cubic BN (F-43m) doped with Mg on 1.56% of the B sites (1.3×10²¹ cm⁻³) (periodic charge-neutral doping, pristine r2SCAN lattice constants, SOC not included) was studied in LAK on r2SCAN geometries (remark: not checked against measurements; its carriers are neither clearly free nor bound; the valence band edge is ill-defined), where its change in energy with doping of the lowest level split from the top of the valence band, for minority spin equals -0.307 eV, its spectral weight of the lowest VBM-derived level (minority spin) equals 41 %, its doping-induced energy shift of the second-lowest VBM sublevel, minority spin equals 0.293 eV and its spectral weight of the 2nd-lowest sublevel of the split VB edge for minority spin equals 57 %.
Within DFT-r2SCAN, 3C-SiC (space group F-43m) doped with 3.0×10²¹ cm⁻³ Tl occupying 6.25% of the C sites (periodic charge-neutral doping, pristine r2SCAN lattice constants, SOC not included) (remark: not checked against measurements; the valence band edge is ill-defined) is found to have a doping-induced valence-band-edge shift ΔEv for the lowest split component (majority spin) of -0.569 eV, a spectral weight, lowest split VBM level (majority spin) of 68 %, a shift due to doping of the second-lowest majority-spin level arising from the splitting of the valence band maximum (VBM) of 1.992 eV and a majority-spin spectral weight of the second-lowest level of the split valence band edge of 23 %.
MgZnO2 (Pmc21) with 12.5% of the Zn sites occupied by Si (2.6×10²¹ cm⁻³) (ordered alloy host, neutral dopants in a periodic supercell, lattice fixed at undoped r2SCAN values, Cs site, without spin-orbit coupling) was studied in TASK on r2SCAN geometries (remark: not checked against measurements; the host is distorted throughout the cell; the valence band edge is ill-defined), where its valence band edge shift due to doping (lowest split component) equals -0.519 eV, its spectral weight w of the lowest-lying state split from the VB edge equals 8 %, its energy shift upon doping of the second-lowest component of the split valence band maximum equals -0.453 eV, its second-lowest-sublevel spectral weight of the split valence band edge Ev equals 11 %, its doping-induced shift of the third-lowest level into which the valence band edge splits equals -0.035 eV and its percentage spectral weight of the third-lowest split VBM level equals 45 %.
Within DFT-r2SCAN, BP (F-43m) with a substitutional cadmium concentration of 1.3×10²¹ cm⁻³ (3.12% of the boron sublattice) (periodic charge-neutral doping, pristine r2SCAN lattice constants, SOC not included) (remark: not checked against measurements; its carriers are neither clearly free nor bound; the valence band edge is ill-defined) is found to have a valence band edge shift due to doping (lowest split component) of -0.718 eV, a spectral weight w of the lowest-lying state split from the VB edge of 37 %, an energy shift upon doping of the second-lowest component of the split valence band maximum of 0.482 eV and a second-lowest-sublevel spectral weight of the split valence band edge Ev of 59 %.